| Formula | Symmetry | Case | Theory | Remark | Result |
|---|---|---|---|---|---|
| methylated a-SiO₂ (SiOCH model) with 2.8 Si-CH₃ and 1.4 OH per nm² | - | reaction C6H15Si* + H2 → C6H16Si + H* at a full inhibitor layer of butyl(dimethylamino)dimethylsilane (bound by SiMe2(nBu)(NMe2) + H* → SiC6H15* + C2H7N; 0.7 per nm²), cell footprint 1.45 nm², gas pressure set to 10 Pa | transition-state theory on optB88-vdW//r2SCAN+rVV10 | r2SCAN+rVV10 missed its lab check on layers' densities and losses; one patch of a glass that a learned potential made; the slab may have a lower form | log10 of net reaction events per site per second at 150 °C, disregarding competing reactions -28.0; log10 of net reaction events per site per second at 250 °C, disregarding competing reactions -22.2; log10 of net reaction events per site per second at 350 °C, disregarding competing reactions -18.2; log10 of net reaction events per site per second at 450 °C, disregarding competing reactions -15.3 |
| clean Ge(111)-2×2 with adatoms | - | reaction AsH3(g) → AsH2* + H* (dissociative adsorption; AsH2 goes to the Ge adatom and H to the Ge rest atom) at an adatom and the nearest rest atom (bare Ge and bare Ge), 1.66 nm² cell | transition-state theory on rev-vdW-DF2//r2SCAN+rVV10 | r2SCAN+rVV10 missed its lab check on barriers | log10(rate/s⁻¹) per free site from the gas at 1 Torr, 300 °C 0.8; log10(rate/s⁻¹) per free site from the gas at 1 Torr, 400 °C 1.1; log10(rate/s⁻¹) per free site from the gas at 1 Torr, 500 °C 1.3; log₁₀ of the first-order rate constant for reaction from the adsorbed state, in s⁻¹, at 300 °C 8.0; log₁₀ of the first-order rate constant for reaction from the adsorbed state, in s⁻¹, at 400 °C 8.5; log₁₀ of the first-order rate constant for reaction from the adsorbed state, in s⁻¹, at 500 °C 8.8 |
| amorphous In-Ga-Zn oxide (In:Ga:Zn = 5:1:3) | - | O atom (bonded to 3 In and 1 Ga; 3.37 Å from the defect) at interstitial H (charge -1; as a hydroxyl; nearest metals Zn at 2.6 Å, In at 2.8 Å, In at 2.9 Å, In at 3.1 Å and In at 3.1 Å) | r²SCAN | not checked against measurements; a learned potential made the glass; metals trap two of the electrons, and in HSE06 such forms are almost never as stable as charge +1; includes a lasting rearrangement of the glass; without the cell's charged background, about 0.2 eV higher per unit of positive charge; with the core hole its sign may differ | initial-state ΔBE(O 1s) vs. the O mean in the defect-free film -0.23 eV; O 1s binding energy shift in the initial-state approximation, relative to the same atom without the defect -0.25 eV |
| OH/NiSi(010) (Ni/Si-terminated, axis convention b < a < c) | - | - | rev-vdW-DF2 | - | net Bader charge of the adsorbate -0.83 e; work function shift on adsorption at 1 adsorbate per 1.16 nm² 0.08 eV; highest-frequency harmonic mode of the adsorbate 3613 1/cm |
| the aqueous cleavage of the Si-N bond of Si(NH2)(OH)2-NH2 (a cluster model of silicon nitride) by OH⁻ | - | 3 further explicit waters, etchant at 1 mol/L, associative path | ωB97M-V/SMD//B3LYP-D4 | this method missed its lab check; in ωB97M-V/SMD it lies below a neighboring minimum, so is no barrier from that side | G_rel (TS5, H transfer, 25 °C, zero at separated reactants) 11.1 kJ mol⁻¹; ΔG(TS6, Si–N cleavage) vs. separated reactants at 25 °C 8.2 kJ mol⁻¹ |
| solid C3H6F5NOSi (SMILES C[N+]1(C)O[Si-]1(F)(F)C(F)(F)F) | - | molecular crystal, space group Pnma, Z = 4 | rev-vdW-DF2 | this method missed its lab check on differences between like compounds | ΔE_ZPE (gas minus crystal) -2.7 kJ mol⁻¹ |
| Ta | #229 | Ti dissolved | RPBE on r2SCAN geometries | the same calculation in r2SCAN missed its lab check on differences between solutes | activation energy for vacancy-mediated diffusion at equilibrium, referenced to the most stable site 3.51 eV |
| gas-phase dissociation Si(NMe2)2(NEtMe) → Si(NMe2)2 + NEtMe | - | - | B2GP-PLYP-D3(BJ)//ωB97X-D3(BJ) | not checked against measurements | bond dissociation energy (BDE) at 0 K 2.00 eV |
| CH₃C(O)CC(CH₃)O* → CH₃C(O)CC(CH₂)O* + H* on Mo(110) | - | - | rev-vdW-DF2 | this method missed its lab check | activation energy (E_a) relative to the adsorbed reactant state 0.65 eV |
| single gas-phase pair of neutral Ar and Zr atoms | - | most stable electronic state found, E = 0 for the dissociated atoms | scalar-relativistic Hartree-Fock | not checked against measurements | interatomic potential at 1.2 Å 65.27 eV; interatomic potential at 1.3 Å 45.97 eV; interatomic potential at 1.4 Å 32.64 eV; interatomic potential at 1.5 Å 23.35 eV; interatomic potential at 1.6 Å 16.69 eV; interatomic potential at 1.8 Å 8.461 eV |
| ordered Hf₀.₅Zr₀.₅O₂ | #4 | Ta(Hf) center, ordered phase of the alloy | DD-RSH-CAM | spin-orbit coupling matters here, and is left out; less sure for a partly filled d or f shell; this method missed its lab check | trap level E_t − E_v (+1/0) 5.29 eV; trap depth E_c − E_t (+1/0) 1.45 eV |
| gas-phase ion-pair formation e⁻ + BCl(OiPr) → BCl⁻ + OiPr⁺ (rearranged) + e⁻ | - | - | r2SCAN-D4//ωB97X-D3(BJ) | not checked against measurements | thermochemical threshold at 0 K 9.92 eV |
| pristine platinum (111) surface | - | one impact of a neutral 14.3 eV Xe atom, approach at 45° from perpendicular, extrapolated incoming path passing two first-layer Pt atoms at 1.71 and 0.47 Å, target temperature 0 K, depth increasing inward from the highest host atom | r2SCAN molecular dynamics | one trajectory, not a mean | depth of the incident particle at 90.2 fs -1.74 Å; depth of the incident particle at 108.3 fs -1.65 Å; depth of the incident particle at 116.3 fs -1.69 Å; depth of the incident particle at 129.1 fs -1.88 Å; depth of the incident particle at 168.3 fs -2.78 Å; depth of the incident particle at 206.7 fs -3.71 Å |
| product complex of the gas-phase protolysis Rh(CH2CHCH2)3 + (CH3)3CNH2 → Rh((CH3)3CNH)(CH2CHCH2)2 + CH3CHCH2 | - | spin singlet | r2SCAN-D4//ωB97X-D3(BJ) | not checked against measurements | relative enthalpy ΔH at 298 K (isolated reactants taken as zero) 47.5 kJ mol⁻¹ |
| AlH₂(Me-amd)* decomposition to AlH₂* and Me-amd* over Al/Ni-terminated NiAl(110) | - | Me-amd: N,N'-dimethylacetamidinate | optB88-vdW//rev-vdW-DF2 | the same calculation in rev-vdW-DF2 missed its lab check | activation energy (E_a) relative to the adsorbed reactant state 0.64 eV; E_TS − E(gas-phase reactant) -1.40 eV |
| diamond (C) | - | Nᵢ center, [defect] = 1×10²⁰ cm⁻³, q = -1, ignoring scattering from mobile carriers | r2SCAN + T-matrix and Boltzmann transport | this method missed its lab check on dopants that give free carriers | average rate of phonon scattering by defects at 4 THz 0.16 ns⁻¹; average rate of phonon scattering by defects at 6 THz 1.0 ns⁻¹; average rate of phonon scattering by defects at 8 THz 4.7 ns⁻¹; average rate of phonon scattering by defects at 12 THz 94 ns⁻¹; average rate of phonon scattering by defects at 16 THz 110 ns⁻¹; average rate of phonon scattering by defects at 24 THz 93 ns⁻¹ |